InGaZnO4 quenched into the amorphous state at 3 K ps⁻¹, O atom (bonded to 1 Ga and 3 Zn; 2.87 Å from the defect) at an O vacancy with one H 2.2 Å away (charge -1; as H on metal; the missing O was bonded to 1 In, 1 Ga and 2 Zn; the metals nearest to the vacant site are Ga at 1.7 Å, Zn at 1.8 Å, Zn at 2.3 Å, In at 2.4 Å and Zn at 2.9 Å)
functional: r²SCAN
remark: such values missed their lab check; a learned potential made the glass; metals trap two of the electrons, and in HSE06 such forms are almost never as stable as charge +1
¹⁷O NMR quadrupolar coupling parameter C_Q: 2.19 MHz
EFG asymmetry parameter η: 0.13

abstraction reaction ZrCl4 + GeH3 → ZrCl3 + GeH3Cl in the gas phase
functional: transition-state theory with Eckart tunneling on ωB97M-V//ωB97X-D3(BJ)
remark: not checked against measurements
log10 of the fraction of collisions leading to reaction at 100 °C (high-pressure limit): -10.1
log10 of the fraction of collisions leading to reaction at 200 °C (high-pressure limit): -8.8
log10 of the fraction of collisions leading to reaction at 300 °C (high-pressure limit): -7.9
log10 of the fraction of collisions leading to reaction at 400 °C (high-pressure limit): -7.3

amorphous gallium-zinc oxide (5:1 Ga:Zn), Ga atom (with a share of the trapped electrons; neighbours O at 1.88, 1.91 and 1.94 Å; nearest metal Ga at 2.76 Å; 1.49 Å from the defect) at an O vacancy with one H 2.4 Å away (charge -1; as H on metal; the missing O was bonded to 3 Ga; the metals nearest to the vacant site are Ga at 1.5 Å, Ga at 1.7 Å, Ga at 2.1 Å, Ga at 3.1 Å and Zn at 3.4 Å)
functional: LAK ΔSCF on r2SCAN geometries
remark: not checked against measurements; a learned potential made the glass; metals trap two of the electrons; without the cell's charged background, about 0.2 eV higher per unit of positive charge
XPS chemical shift ΔE_b of the Ga 2p level relative to its mean in the defect-free film: -0.93 eV

•Si≡O3 defect near the interface of SiO2 on Si-strained Si0.75Ge0.25(001), 3.6 Å into the amorphous SiO2 from interface 2, total charge 0, reaction: Si• + H2S → Si-SH + H
functional: r2SCAN+rVV10
remark: one path at one site in one model; not checked against measurements
energy of the initial state with respect to the neutral dangling bond plus free H2S: -0.44 eV
relative energy of the transition state (zero: separated neutral dangling bond and H2S gas molecule): -0.29 eV
energy of the final state with respect to the neutral dangling bond plus free H2S: -0.37 eV

pristine hexagonal La2O3(0001), reacted F2 (split into 2 × F (on La)), surface concentration Γ = 0.83 nm⁻²
functional: r2SCAN on r2SCAN+rVV10 geometries
remark: other products may be lower
adsorbate-induced vacuum level shift relative to the adsorbate-free surface: 0.29 eV

hexagonal BN, Be-on-B substitution complexed with interstitial H (Be_{B}–H_{i}), at the measured lattice, charge 0, atom: Be with 3 N at 1.53 to 1.65 Å, part of the defect
functional: r2SCAN ΔSCF
remark: such values missed their lab check, which had only other elements
Be 1s XPS chemical shift vs. Be on the B site (q = -1): 2.13 eV

hydroxylated m-HfO2(-111) (2.3 terminal OH and 2.3 μ-OH per nm²), band of the Mo-O stretch of O bonded to three Hf and Mo (mixed with the Mo-O stretch of OH bonded to Hf and Mo; Hf-O stretch of O bonded to three Hf and Mo; one mode per cell) at the reacting site after the step O-MoF5* + H2O → O-MoF4(OH)* + HF (earlier: MoF6 binds at O-H and loses F as HF), cell area 1.3 nm²
functional: PBEsol
remark: such values missed their lab check in r2SCAN+rVV10; other bonds also changed, which the equation doesn't show; the product may have lower forms
harmonic normal-mode frequency: 597 cm⁻¹

amorphous In-Ga-Zn oxide (In:Ga:Zn = 1:2:1), O atom (bonded to 1 In and 2 Ga; 2.59 Å from the defect) at an O vacancy with one H 3.9 Å away (charge -1; as H on metal; the missing O was bonded to 2 Ga and 1 Zn; the metals nearest to the vacant site are Ga at 1.3 Å, Ga at 2.1 Å, In at 2.1 Å, Ga at 3.3 Å and Ga at 3.4 Å)
functional: r²SCAN
remark: such values missed their lab check; a learned potential made the glass; metals trap two of the electrons, and in HSE06 such forms are almost never as stable as charge +1
¹⁷O NMR quadrupolar coupling parameter C_Q: 5.35 MHz
EFG asymmetry parameter η: 0.54

(11-21)[1-100] symmetric tilt grain boundary in hcp Ru, pulled along its normal at 0 K with the lateral lattice held, 40-site bicrystal 4.7 Å across at its narrowest with boundaries 13 Å apart, 450 eV cutoff, strain counted from the clean bicrystal's length
functional: r²SCAN
d_Ru–Ru, most-stretched bond, at 0% strain: 2.71 Å
max. cavity radius r_max (to nearest nucleus, ε = 0%): 1.9 Å

ZrO2 (polar orthorhombic, No. 29) doped with Ca and W on 3.12% and 3.12% of the cation sites respectively, zero pressure, single Zr30CaWO64 SQS realization, uniform (no nucleation or domain walls) switching via Pbcm with through-plane O displacement past the cations
functional: PBEsol
remark: the same calculation in r2SCAN+rVV10 missed its lab check; real films switch at far lower fields
E_c,int from the path's maximum slope, forward direction: 15.1 MV/cm
intrinsic switching field from the maximum slope of the energy path, backward: 15.8 MV/cm

deprotonation of [Sr(SO4)(H2O)7] in water to give [Sr(SO4)(OH)(H2O)5]⁻, H2O and H⁺, ligand, in any protonation state: sulfate
functional: ωB97M-V/C-PCM//B3LYP-D4 with no outer waters and a literature proton hydration energy
remark: the same calculation in ωB97M-V/SMD missed its lab check
−log₁₀ K_a (T = 25 °C): 17.8

Mo [Im-3m], ordered substitutional alloy with Be occupying 1/16 of the Mo sites, Mo15Be cell in Pm-3m, no net charge, uniaxial-stress tension in [100], other stress components zero
functional: r²SCAN
strain perpendicular to both the pulling direction and [010] at 1% axial extension: -0.3 %
strain perpendicular to both the pulling direction and [010] at 2.5% axial extension: -0.7 %
strain perpendicular to both the pulling direction and [010] at 5% axial extension: -1.3 %
strain perpendicular to both the pulling direction and [010] at 7.5% axial extension: -2.0 %
strain perpendicular to both the pulling direction and [010] at 10% axial extension: -2.7 %
strain perpendicular to both the pulling direction and [010] at 12.5% axial extension: -3.5 %

amorphous indium gallium zinc oxide with an atomic ratio of In:Ga:Zn = 3:2:1, Ga atom (bonded to 4 O; 3.07 Å from the defect) at an O vacancy (charge +2; the missing O was bonded to 2 In, 1 Ga and 1 Zn; nearest metals In at 2.5 Å, Zn at 2.5 Å, In at 2.6 Å, Ga at 3.1 Å and Ga at 3.1 Å)
functional: LAK on r2SCAN geometries
remark: such values missed their lab check; a learned potential made the glass
C_Q (e²qQ/h) of ⁷¹Ga: 22.2 MHz

protonolysis reaction SiI2(CH3)2(g) + HI(g) → SiI3CH3(g) + CH4(g)
functional: ωB97X-D3(BJ)
length of the newly formed Si–I bond in the first product: 2.41 Å
Mayer bond index for the Si-I bond formed in the first product: 1.19
Hirshfeld stockholder charge on the first product's silicon atom: 0.23 e
H-C distance (new bond, second product): 1.10 Å
BO_Mayer(H–C) of the new bond in product 2: 1.00

cubic Ga3AlP4 [P-43m], Ni-on-Al substitution (Ni_{Al}), chemically ordered alloy
functional: r²SCAN
Bader charge of the Ni atom in charge state 0: 0.45 e
Bader charge of the Ni atom in charge state -1: 0.42 e
Bader charge of the Ni atom in charge state -2: 0.24 e

CH3C(CH)CH3* dissociating to CH3CCH3* + CH* on Mo/Si-terminated tetragonal MoSi2 (110)
functional: harmonic transition-state theory on optB88-vdW//rev-vdW-DF2
remark: the same calculation in rev-vdW-DF2 missed its lab check on barriers; the barrier may be too low, as DFT didn't follow the whole path
log10 of the forward rate constant in s⁻¹ at 200 °C: 7.5
log10 of the forward rate constant in s⁻¹ at 300 °C: 8.6
log10 of the forward rate constant in s⁻¹ at 400 °C: 9.5
log10(k_rev/s⁻¹) at 300 °C, per site at unit coverages: 3.5

amorphous indium-zinc oxide (1:2 In:Zn), Zn atom (bonded to 5 O at 1.99 to 2.43 Å), sample 7, generated by quenching, no defect introduced
functional: r²SCAN
remark: such values missed their lab check; a learned potential made the glass
nuclear quadrupole coupling constant C_Q of ⁶⁷Zn: 18.8 MHz
EFG asymmetry parameter η: 0.31

clean (111) surface of aluminum, band of the rock of CH3 bonded to Si (the 3rd highest in wavenumber of 3 such; one mode per cell) at the reacting site after the step SiMe3(NMe2) → SiMe3* + NMe2*, cell area 1.1 nm²
functional: r2SCAN+rVV10
remark: not checked against measurements; the product may have lower forms
surface-normal component of the infrared intensity per cell: 0.0 km/mol

bixbyite In2O3, vanadium-on-In substitution, charge 0, spin 1, on the In site with 6 O at a mean 2.19 Å, about C2 symmetry, nucleus: In with 6 O at 2.14 to 2.23 Å, 3.33 Å from the atom with the most spin, mean of 2 alike
functional: r2SCAN on HSE06 geometries
remark: the sign means little, as η is near 1
¹¹⁵In nuclear quadrupole coupling constant: 92.0 MHz

TaCp2N adsorbed on N-terminated ε-TaN(10-11)
functional: rev-vdW-DF2
remark: an adsorbate's ring lies on the surface, and has nearly left its metal
longest C–C bond in the adsorbed species: 1.56 Å
Ta-N bond length of the adsorbed species: 1.92 Å

GaN, Sc-on-Ga substitution complexed with a N interstitial (Sc_{Ga}–N_{i}), charge +2, spin 1/2, about Cs symmetry, nucleus: Sc with 6 N at 2.02 to 2.40 Å, part of the defect, 2.36 Å from the atom with the most spin
functional: HSE06
remark: transition-metal guests' couplings missed their lab check
isotropic component of the ⁴⁵Sc hyperfine interaction: -15.3 MHz
axial ⁴⁵Sc HFC parameter b (A_∥ = A_iso + 2b): 1.35 MHz

Al diffusion along the coincident-site Rh(111)/Si3N4(0001) heterointerface (β-Si3N4), near-coincidence 25:3 cell, rotated through 30°, Si3N4 layer under 2% and 2% in-plane strain
functional: PBEsol
remark: the same calculation in r2SCAN missed its lab check; an idealized interface
E(substitutional Al) − E(most stable Al state there): 0.00 eV
energy of the Al_Rh–v_Rh pair above the most favourable Al configuration there: 0.74 eV
Al interstitial(cy) energy relative to the Al ground-state configuration there: 1.07 eV

initially bare 4H-SiC(11-20), after adsorbing 11.2 F per nm², reaction F(g) → F(surface), 1.07 nm² cell
functional: RPBE//r2SCAN+rVV10
remark: r2SCAN+rVV10 missed its lab check on metals; a rebuilt layer, which a real surface needn't reach
mean reaction energy between zero coverage and this coverage: -5.06 eV

clean (111) surface of Rh, reaction Pt(MeCp)Me3 → Pt(MeCp)Me2* + Me* (dissociative adsorption), 0.99 nm² surface cell
functional: transition-state theory on rev-vdW-DF2//r2SCAN+rVV10
remark: r2SCAN+rVV10 missed its lab check on barriers; a barrierless path may exist; a lower path may exist; its electronic state is in doubt; r2SCAN+rVV10's magnetism here may be an artefact
log10 k_ads→TS (k in s⁻¹) at 100 °C: 6.0
log10 k_ads→TS (k in s⁻¹) at 200 °C: 7.5
log10 k_ads→TS (k in s⁻¹) at 300 °C: 8.4
log10 k_ads→TS (k in s⁻¹) at 400 °C: 9.0

amorphous In-Zn oxide (In:Zn = 1:5), O atom (bonded to 1 In and 3 Zn; 3.01 Å from the defect) at an O vacancy (charge +2; the missing O was bonded to 4 Zn; nearest metals Zn at 1.7 Å, Zn at 2.4 Å, Zn at 2.7 Å, Zn at 2.9 Å and In at 3.1 Å)
functional: r²SCAN
remark: such values missed their lab check; a learned potential made the glass; includes a lasting rearrangement of the glass; the sign means little, as η is near 1
¹⁷O NMR quadrupolar coupling parameter C_Q: -2.77 MHz
EFG asymmetry parameter η: 0.93

ZrO2, polar orthorhombic phase (Pca21), (011) film, ε_xx = ε_yy = -2%, lowest unconstrained switching pathway found, 32 f.u. switched
functional: PBEsol
remark: not checked against measurements; the path passes a structure below both polar states
polarisation switching barrier: 19.5 meV per formula unit

short-circuited Nb/o-Hf0.5Zr0.5O2/Nb heterostructure (polar Pca2_1 phase, all layers (001)-oriented), 8 cation planes thick, ordered alloy, bcc Nb strained to fit the film, abrupt single-domain model, polarization counted from cubic fluorite, at the interface that the polarization points away from
functional: r2SCAN+rVV10
remark: not checked against measurements
O(film)–Nb(electrode) contacts per unit interface area: 15.1 per nm²
closest O(film)···Nb(electrode) contact: 2.06 Å
mean interfacial bond length between film O and electrode Nb: 2.16 Å
Zr(film)–Nb(electrode) contacts per unit interface area: 11.4 per nm²
closest Zr(film)···Nb(electrode) contact: 2.88 Å
mean interfacial bond length between film Zr and electrode Nb: 3.43 Å

reaction Ir(EtCp)(cod)* → Ir(cod)* + (EtCp)* on Ir(211), cod: 1,5-cyclooctadiene
functional: rev-vdW-DF2
remark: this method missed its lab check; an adsorbate's ring lies on the surface, and has nearly left its metal
reaction barrier measured from the adsorbed reactant: 0.54 eV

M-phase (P21/c) Hf0.5Zr0.5O2 (001) film with 6 layers of metal ions and vacuum on both sides, planes alternating Hf and Zr, 2×1 in-plane supercell, unpassivated, 1 Ba substituting Hf plus 1 O vacancy per 53 Å² surface cell, dopants in the top cation layer at the lower-vacuum-level face of the undoped film
functional: LDA on r2SCAN+rVV10 geometries
remark: the same calculation in r2SCAN+rVV10 missed its lab check; includes a lasting rearrangement of the host
ΔE_seg(Ba) relative to the central layer, negative favors segregation: -3.368 eV per Ba

amorphous indium-zinc oxide (1:3 In:Zn), O atom (neighbours Zn at 1.97 Å (which has 4 O), Zn at 2.01 Å (4 O), In at 2.10 Å (5 O), In at 2.34 Å (6 O)), non-defective cell, melt-quench realization 5, spectrum broadened by 1 eV, photon energies calibrated using the experimental ZnO peak
functional: r2SCAN with a full core hole
remark: such values missed their lab check; a learned potential made the glass
X-ray absorption onset E_onset at the O K edge (0.25 Mb criterion): 531.76 eV
centroid energy of the O K-edge absorption spectrum between 528 and 548 eV: 538.50 eV
O K-edge XAS peak position (1st of 2 peaks): 533.7 eV
position of the 2nd of 2 oxygen K-edge absorption peaks: 539.6 eV

reaction HfCpCl3* → HfCl3* + (Cp)* on Si-terminated HfSi(210) (axes b < c < a)
functional: harmonic transition-state theory on RPBE//rev-vdW-DF2
remark: DFT didn't follow the whole path
log10 of the forward rate constant in s⁻¹ at 200 °C: 5.2
log10 of the forward rate constant in s⁻¹ at 300 °C: 6.6
log10 of the forward rate constant in s⁻¹ at 400 °C: 7.6
log10(k_rev/s⁻¹) at 300 °C, per site at unit coverages: 2.8
log10 of the reactive uptake coefficient per gas-surface collision at T = 300 °C: -9.0

near-interface W_Ga plus F in an a-HfO2/a-InGaZnO4 stack, 2.8 Å deep in a-InGaZnO4, measured from interface 1
functional: TASK
remark: one site in one model; the glass itself may hold the carrier; its depth differs with its charge; not checked against measurements
(+2/+1) charge transition level above the VBM of amorphous InGaZnO4: 2.39 eV